Calculated properties

At the r²SCAN level, LiMgRbSe₂ [I4̄m2] shows a hole mass (harmonic mean over directions) of 1.105 m_e.
According to GGA-PBEsol, As₃B₆PSb₂ [P3m1] has a hole mass (harmonic mean over directions) of 0.321 m_e, a shear modulus (Hill average) of 113.9 GPa, a Young's modulus (Hill average) of 264.0 GPa, an elastic constant C11 of 294.7 GPa and an elastic constant C12 of 54.16 GPa.
According to GGA-PBEsol, AuLaOS [Cmme] has a hole mass (harmonic mean over directions) of 0.269 m_e, a shear modulus (Hill average) of 34.08 GPa, a Young's modulus (Hill average) of 90.27 GPa, a Poisson's ratio (Hill average) of 0.325 and a longitudinal speed of sound in a polycrystal of 3.931 km/s.
According to DFT-LDA, ordered LiI₀.₂₅Cl₀.₂₅Br₀.₅ [I4̄] (remark: doubtful) has a hole mass (harmonic mean over directions) of 1.818 m_e.